Within r2SCAN, O substituting for N (next to 2 Ti and 4 Zr) in Zr3TiN4 in C2/m (12.5% O) is found to have a cell parameter a of 10.58 Å, a b of 3.200 Å, a c of 5.524 Å, an average nearest-neighbor distance at the 6-coordinate dopant site of 2.344 Å and a relative variation of the volume per atom of 0.327 %.
A neutral Te-on-Sb antisite (site 2 of 5) in ScSb5Se3Te6 in P1 (30-atom cell, from the pure elements) was studied in SevenNet-0+D3(BJ) (machine-learned potential), where its defect formation energy equals 0.52 eV.
InBi2Te4 in No. 166 was studied in HSE06+D3(BJ), where its near-Fermi-level density of states (DOS, window half-width ≈ 0.2 eV) equals 0.428 states/eV per atom.
Within rVV10, a 2D form of ZrS2I2 in No. 12 (2 layers) is found to have an energy of cleavage of 0.27 J m-2.
Within PBEsol, a Ga_Nb center (7-fold site) in Nb5Se4 in No. 87 (1 in 15) is found to have a near-Fermi-level density of states (DOS, window half-width ≈ 0.4 eV) of 0.517 states/eV per atom.
Within HSE06, Mg2Cd2Se3Te in No. 160 is found to have an atomic volume of 29.2 Å³ per atom.
The (100) surface of KSr2RuO5 in Immm (7.7 Å film) was studied in HSE06 (remark: not the ground state), where its conduction band minimum below the vacuum level equals 1.90 eV.
Within r2SCAN+SOC, an I_Se center (site 3 of 3) in La6GeSe5 in No. 12 (1 in 15) is found to have a near-Fermi-level density of states (DOS, window half-width ≈ 0.4 eV) of 0.517 states/eV per atom.
Within LDA, CaMgC3 in No. 31 is found to have a me* of 0.56 m_0.
Cs2KMoBrCl5 in No. 107 was studied in PBEsol, where its atomic volume equals 31.5 Å³ per atom.
Zr3Ti5Si8 in No. 6 was studied in r2SCAN, where its near-Fermi-level density of states (DOS, window half-width ≈ 0.4 eV) equals 0.351 states/eV per atom.
SrCaAuO2Cl in No. 10 was studied in r2SCAN, where its hole effective mass (harmonic mean over directions) equals 4.910 m_0 and its ΔH_mix relative to Ca2AuO2Cl (R-3m) and Sr2AuO2Cl (R-3m) equals 8.259 meV atom⁻¹.
Within r2SCAN, the (001) NbNiSi surface in No. 62 (3.5 Å film) is found to have a specific surface energy of 2.51 J m-2.
Sc3BC3 in No. 123 was studied in r2SCAN, where its atomic volume equals 12.3 Å³ per atom.
Ti4PdS8 in I-4m2 was studied in PBEsol, where its G_VRH equals 21.87 GPa, its modulus of elasticity (Hill average) equals 60.01 GPa, its C11 equals 94.66 GPa, its C12 equals 70.04 GPa, its C44 equals 32.10 GPa and its isotropic Poisson ratio (VRH) equals 0.372.
La2Ir2Ni in No. 12 was studied in BEEF-vdW, where its near-Fermi-level density of states (DOS, window half-width ≈ 0.4 eV) equals 0.660 states/eV per atom.